Calculated properties

| Crystal | Symmetry | Theory | Result |
|---|---|---|---|
| Y4GeSiTe2 | No. 10 | r2SCAN+rVV10 | K_0 66 GPa |
| HfCoIn | No. 189 | DFT (r2SCAN) | Hf 5d orbital occupancy per atom 3.1; hafnium 5d band centre (filled states only, Fermi level at zero) -2.10 eV; Co 3d orbital occupancy per atom 7.9; cobalt 3d band centre (filled states only, Fermi level at zero) -1.75 eV; In 5s orbital occupancy per atom 1.1; indium 5s band centre (filled states only, Fermi level at zero) -6.34 eV |
| ordered ZrIn0.5Ga0.5 | No. 123 | DFT (r2SCAN) | ΔH_f -0.52 eV per atom |
| Y2PtGa | No. 123 | DFT (r2SCAN) | Y 4d orbital occupancy per atom 2.0; yttrium 4d band centre (filled states only, Fermi level at zero) -2.65 eV; Pt 5d orbital occupancy per atom 9.0; platinum 5d band centre (filled states only, Fermi level at zero) -3.50 eV; Ga 4s orbital occupancy per atom 1.2; gallium 4s band centre (filled states only, Fermi level at zero) -6.44 eV |
| Ti2RhPd | No. 123 | DFT (r2SCAN) | Im ε_inter at ħω = 0.5 eV 93; Im ε_inter at ħω = 0.75 eV 60; Im ε_inter at ħω = 1 eV 48; Im ε_inter at ħω = 1.25 eV 38; Im ε_inter at ħω = 1.5 eV 26; Im ε_inter at ħω = 2 eV 16 |
| NiB2O4 | No. 15 | r2SCAN+U | largest spin magnetic moment in an atom-centered sphere 1.71 μ_B |
| CsRb2Ca2Cl7 | No. 139 | r2SCAN+rVV10 | average net Bader charge per Cs atom 0.88 e; average net Bader charge per Rb atom 0.88 e; average net Bader charge per Ca atom 1.58 e; average net Bader charge per Cl atom -0.83 e |
| Pa2O5H2 | No. 65 | DFT (r2SCAN) | density-of-states mass of conduction electrons 9.0 m_0; effective conduction band density of states (300 K) 6.7e+20 cm^-3; ΔE to next CB 0.00 eV; effective mass of a hole (m*_h) 0.78 m_0; density-of-states mass m_d* for holes 0.98 m_0; effective density of states for holes at room temperature 2.5e+19 cm^-3 |